We ran PET-OMat-S (machine-learned potential) on LiMgSeI (#160) and found that its compression modulus is 28 GPa.